Calculated properties

Within DFT-r2SCAN, Zn$_{16}$(O$_{2}$)$_{2}$(OH)$_{15}$F$_{13}$ in P1, #1 is found to have a magnetic moment of 0.00 μB/atom.

Within r2SCAN+rVV10, CuIn$_{2}$VSe$_{4}$ in C2, #5 is found to have a volume of 25.1 Å³/atom.

Ba$_{4}$Sn$_{2}$O in P2$_{1}$/m, #11 was studied in r2SCAN+rVV10, where its magnetic moment equals 0.00 μB/atom.

Within r2SCAN+rVV10, La$_{4}$Bi$_{3}$Te in I4/mmm, #139 is found to have a density of 7.62 g/cm³, an energy above competing phases of -1 meV/atom, a cohesive energy of 4.85 eV/atom and a states at Fermi level of 0.30 per eV per atom.

AgNbO2F2 in Cmmm was studied in DFT-r2SCAN, where its shear modulus equals 22 GPa and its Young's modulus equals 62 GPa.

LiMg2Cd2AlTe6 in C222 was studied in r2SCAN with spin-orbit coupling, where its split-off energy of the valence edge in r2SCAN equals 0.833 eV, its spin splitting at the valence edge in r2SCAN equals 0.000 meV, its linear coefficient of the valence edge's spin splitting in r2SCAN equals 0.03 eV Å, its share of Rashba's pattern in the valence edge's spins in r2SCAN equals 0.00 % and its spin splitting at the conduction edge in r2SCAN equals 0.000 meV.

Within optB86b-vdW, LiNbF$_{6}$ in P$\bar{3}$1c, #163 is found to have a density of 3.08 g/cm³ and an energy above competing phases of 76 meV/atom.

A neutral S vacancy defect in Ca$_{6}$Bi$_{2}$S$_{9}$ in C2/c, #15 (S-rich conditions) was studied in r2SCAN+rVV10, where its formation energy equals 3.34 eV.